DFT results

SevenNet-0 (machine-learned potential) run on orthorhombic Al8NbNiTa2 in Fmmm finished: Debye temperature (elastic) = 297.0 K
sX-LDA run on monoclinic AlIn3Mg2Te8 in C2 finished: hole effective mass (harmonic mean over directions) = 0.597 m_e
HSE06+D3(BJ) run on stibnite Sb2S3 in Pnma, Pb substituting for Sb (3-fold site), 1 in 16 (remark: doubtful: it includes the strain energy of another functional's geometry) finished: substitutional energy = 0.44 eV
PBEsol run on monoclinic Sc3SiTe2 (010) in C2/m, t_film = 12.0 Å finished: WF = 3.81 eV
HSE06 run on HfO2 in P42/nmc, Fe substituting for Hf, 1 in 16 finished: calculated largest eigenvalue gap in the neighborhood of the Fermi level = 2.136 eV, calculated highest occupied to lowest unoccupied eigenvalue gap = 2.136 eV, total spin moment ms of the cell = 4 μB, maximum atom-resolved spin moment = 3.384 μB; vs measured: undoped HfO2 (monoclinic, P21/c): band gap 5.7 eV
rVV10 run on 6R-tantalum disulfide in R3m finished: electronic density of states near the Fermi level (within about 0.4 eV) = 0.539 states/eV per atom
rev-vdW-DF2 run on Y2STeSe in Cm finished: cell volume per atom = 29.1 A^3/atom
PBEsol run on RbVBr3 in P63/mmc, (10-10) surface, 19.0 Å film finished: surface energy σ = 0.09 J m⁻²